First-principles data

formula; case; functional; remark; minimum segregation energy over all sites, relative to a substitutional site in bulk Ru (negative if bound) [eV]
hcp Ru (21-31) twin boundary, Ti segregant; 0.93 nm² per solute atom; r²SCAN; this method missed its lab check; -0.50